rev-vdW-DF2 run on surface step AlH3(N(CH3)3)* → AlH2(N(CH3)3)* + H* on the Al-terminated NiAl(100) surface finished: Al-H distance in the transition state (breaking bond) = 2.87 Å, magnitude of the transition state's imaginary frequency (rigid slab) = 501 cm-1, net Bader charge on the adsorbate in the transition state = -1.42 e, zero-point correction to the forward barrier = -0.08 eV